Calculated properties

According to r2SCAN+D4, B on the Si site (B$_{\mathrm{Si}}$) in O$_{5}$SiZn$_{2}$ [Imm2, #44] (site fraction 1/4) has a substitution energy of 3.46 eV.
At the PET-OMat-S (machine-learned potential) level, Te on the Bi site (Te$_{\mathrm{Bi}}$) in AuBiCs$_{2}$ [Cmcm, #63] (site fraction 1/8) shows a substitution energy of -0.82 eV.
According to r²SCAN, Cu on the Zn site (Cu$_{\mathrm{Zn}}$) (site 1 of 2) in CdSe$_{3}$Zn$_{2}$ [P3m1, #156] (site fraction 1/8) has a substitution energy of 1.75 eV.
At the LAK level, Pb on the Nb site (Pb$_{\mathrm{Nb}}$) in N$_{3}$NbTa$_{2}$ [P$\bar{6}$, #174] (site fraction 1/6) (remark: doubtful: it includes the strain energy of another functional's geometry) shows a substitution energy of 7.21 eV.
According to LDA, In on the Zr site (In$_{\mathrm{Zr}}$) in β-zirconium monosilicide [Cmcm, #63] (site fraction 1/12) (remark: doubtful: it includes the strain energy of another functional's geometry) has a substitution energy of 3.98 eV.
At the PBEsol level, Sn on the In site (Sn$_{\mathrm{In}}$) (site 4 of 6) in Ag$_{2}$Au$_{5}$In$_{6}$Sb$_{2}$ [P1, #1] (site fraction 1/12) shows a substitution energy of 0.11 eV.
According to r²SCAN, Br on the Te site (Br$_{\mathrm{Te}}$) in Sc$_{7}$Te [Cmcm, #63] (site fraction 1/4) has a substitution energy of 0.64 eV.
At the AM05 level, Cd on the Al site (Cd$_{\mathrm{Al}}$) (6-fold site) in Al$_{7}$Ba$_{3}$Mg$_{2}$ [R$\bar{3}$m, #166] (site fraction 1/28) (remark: doubtful: it includes the strain energy of another functional's geometry) shows a substitution energy of 0.02 eV.
At the r2SCAN+D3(BJ) level, Al on the Pd site (Al$_{\mathrm{Pd}}$) in Nb$_{2}$PdS$_{4}$Se$_{2}$ [C2/m, #12] (site fraction 1/5) shows a substitution energy of -0.59 eV.
At the r²SCAN level, Ta on the Nb site (Ta$_{\mathrm{Nb}}$) in Z-phase CrNNb (site fraction 1/8) shows a substitution energy of 0.02 eV.
According to PBEsol, Co on the Ca site (Co$_{\mathrm{Ca}}$) in brownmillerite-type dicalcium aluminate (site fraction 1/8) has a substitution energy of 6.13 eV.
According to r²SCAN, Au on the Zn site (Au$_{\mathrm{Zn}}$) (site 1 of 2) in ordered Cd$_{0.4}$Zn$_{0.6}$Se [I$\bar{4}$m2, #119] (site fraction 1/9) has a substitution energy of 2.55 eV.
At the HSE06 level, Pd on the Ir site (Pd$_{\mathrm{Ir}}$) in CuIr$_{2}$Ta [I4/mmm, #139] (site fraction 1/16) shows a substitution energy of -0.07 eV.
At the r²SCAN level, Pd on the Cu site (Pd$_{\mathrm{Cu}}$) in Al$_{8}$CuPtRh$_{2}$ [C222, #21] (site fraction 1/4) shows a substitution energy of -1.12 eV.
According to HSE06, Pt on the Ge site (Pt$_{\mathrm{Ge}}$) in β-molybdenum digermanide (site fraction 1/18) has a substitution energy of 1.61 eV.
At the PBEsol level, Te on the As site (Te$_{\mathrm{As}}$) (4-fold site) in AgAs$_{3}$Ca$_{2}$Cu$_{4}$ [C222, #21] (site fraction 1/9) shows a substitution energy of 0.03 eV.
At the MS0 level, Cr substituting for Ru in Ba3ZrRu2O9 [P63/mmc] (1 in 4) (remark: doubtful: it includes the strain energy of another functional's geometry) shows a substitution energy of -3.02 eV.
According to optB88-vdW, Fe on the Cu site (Fe$_{\mathrm{Cu}}$) (site 3 of 4) in ordered Hf$_{0.5}$Zr$_{0.5}$Cu$_{3}$ [Pmm2, #25] (site fraction 1/24) (remark: doubtful: it includes the strain energy of another functional's geometry) has a substitution energy of 0.46 eV.
At the PBEsol level, Pd on the Ni site (Pd$_{\mathrm{Ni}}$) (4-fold site) in IrNi$_{3}$Sn$_{4}$Sr$_{2}$ [P$\bar{4}$m2, #115] (site fraction 1/12) shows a substitution energy of -0.94 eV.
According to rVV10, S substituting for Te in PtTe [R-3m] (1 in 14) has a substitution energy of 0.07 eV.
According to r²SCAN, Ti on the Ta site (Ti$_{\mathrm{Ta}}$) in half-Heusler CoSnTa (site fraction 1/8) has a substitution energy of 0.01 eV.
At the BLYP+D3(BJ) level, Br substituting for S in AgCuS [Cmcm] (1 in 8) (remark: doubtful: it includes the strain energy of another functional's geometry) shows a substitution energy of 1.44 eV.
At the r²SCAN level, Hf on the Ti site (Hf$_{\mathrm{Ti}}$) in Ga$_{4}$Nb$_{2}$Ti [I4/mmm, #139] (site fraction 1/4) shows a substitution energy of -0.55 eV.
At the r2SCAN-L level, W on the Zr site (W$_{\mathrm{Zr}}$) in WC-type zirconium monotelluride (site fraction 1/18) (remark: doubtful: it includes the strain energy of another functional's geometry) shows a substitution energy of 4.31 eV.